First-principles data

[r²SCAN+rVV10 with HSE06 band edges] tetragonal GeO2(110)/orthorhombic BiInO3(010) interface: valence band offset Ev(GeO2) − Ev(BiInO3) = -1.23 eV, conduction band offset Ec(GeO2) − Ec(BiInO3) = -1.32 eV
[r²SCAN+rVV10 with HSE06 band edges] tetragonal TaRu(110) on hexagonal Mg3BN3(10-12) (remark: this method failed a lab check: a barrier's change between two metals on one substrate): n-type Schottky barrier = 0.414 eV, p-type Schottky barrier = 2.16 eV
[HSE06+SOC] In0.125Al0.1875Ga0.6875As0.5Sb0.5–InAs heterointerface on InAs(001): conduction band offset Ec(InAs) − Ec(In0.125Al0.1875Ga0.6875As0.5Sb0.5) = -0.611 eV, valence band offset Ev(In0.125Al0.1875Ga0.6875As0.5Sb0.5) − Ev(InAs) = 0.340 eV, computed Eg(In0.125Al0.1875Ga0.6875As0.5Sb0.5) = 0.571 eV, computed Eg(InAs) = 0.300 eV
[r²SCAN+rVV10] film of tetragonal Pt2Si(101) on cubic BaF2(110), coincidence cell 2: shortest film–substrate distance = 2.31 Å, interface dipole = 1.51 eV
[r²SCAN+rVV10 with HSE06 band edges] cubic PdSb2(100) on cubic RbH(100) (remark: this method failed a lab check: a barrier's change between two metals on one substrate): n-type Schottky barrier = 2.47 eV, p-type Schottky barrier = 1.43 eV
[r²SCAN+rVV10 with HSE06 band edges] Ti(0001)/1L GaSe junction (remark: the sheet didn't stay whole; this method failed a lab check: a barrier's change between two contacts, against spectra): n-type Schottky barrier = 1.58 eV, p-type Schottky barrier = 1.40 eV
[r2SCAN meta-GGA] amorphous P0.7Mg0.3O2.05 on GaN (remark: a learned potential made the glass): insulator mass density ρ = 2.06 g cm⁻³, high-frequency dielectric constant of the insulator = 2.02
[r²SCAN+rVV10 with HSE06 band edges] MgI2 on PtSTe (remark: this method failed a lab check: barrier for holes): valence band offset Ev(PtSTe) − Ev(MgI2) = 1.84 eV
[r²SCAN+rVV10] film of cubic HoTl(110) on cubic Mo(110): work of separation per unit area = 3.30 J m-2, shortest film–substrate distance = 2.90 Å, work function difference (HoTl minus Mo) = -0.821 eV
[r²SCAN+rVV10] film of cubic LiZn(111) on rhombohedral Ge4As2Te7(0001): shortest film–substrate distance = 2.77 Å, interface dipole = -1.35 eV
[r²SCAN+rVV10 with HSE06 band edges] cubic BaMoO3(111) on rhombohedral Bi2Se3(0001) (remark: this method failed a lab check: a barrier's change between two metals on one substrate): p-type Schottky barrier = 0.980 eV
[r²SCAN+rVV10] film of cubic MgO(100) on cubic RbGeI3(100): work of separation per unit area = 0.270 J m-2, shortest film–substrate distance = 2.11 Å, interface dipole = -2.21 eV
[r²SCAN+rVV10] film of cubic TbAs(100) on hexagonal CaIn2P2(0001) (remark: this method failed a lab check: work of separation): work of separation per unit area = 1.18 J m-2
[r²SCAN+rVV10 with HSE06 band edges] monolayer MgBr2 stacked on monolayer In2Se3-tet: conduction band offset Ec(MgBr2) − Ec(In2Se3-tet) = 1.86 eV
[r²SCAN+rVV10 with HSE06 band edges] Pt(001)/GeO2(110) (rutile structure) interface: n-type Schottky barrier = 1.02 eV
[r²SCAN+rVV10] film of hexagonal Cr2AlC(0001) on W(110) (Pm-3n): work of separation per unit area = 5.49 J m-2, shortest film–substrate distance = 2.49 Å, work function difference (Cr2AlC minus W) = -0.152 eV